DFT results

bare amorphous InGaZnO4, surface Zn atom (bonded to 3 O, and to N of the adsorbate; 1.6 Å below the adsorbate-free surface's top heavy atom) beside reacted ZrCp(NMe2)3 (split into C9H17N2Zr (on O and Zn) and C2H6N (on Ga)), coverage 0.86 per nm²
functional: r2SCAN ΔSCF on r2SCAN+rVV10 geometries
remark: its lab check passed, but had no case like this; one small patch, and a learned potential made the glass; its calibration, in a metal, may not carry over; other products may be lower
Zn 2p3/2 binding energy (referenced to the vacuum level of the adsorbate-free surface, calibrated to one measured line): 1027.08 eV

hydroxylated (0001) surface of wurtzite ZnO with 5.6 bridging OH groups per nm², surface Zn atom (bonded to 4 O; 1.3 Å below the adsorbate-free surface's top heavy atom; one of 2 alike) beside reacted HBr (split into Br (on Zn) and H (on O)), θ = 0.92 nm⁻²
functional: r2SCAN ΔSCF on r2SCAN+rVV10 geometries
remark: its lab check passed, but had no case like this; the slab has an unscreened polarization field; the slab's own field lowers the top's lines by roughly 0.2 eV against the substrate's; its calibration, in a metal, may not carry over; other products may be lower
Zn 2p3/2 binding energy (referenced to the vacuum level of the adsorbate-free surface, calibrated to one measured line): 1024.56 eV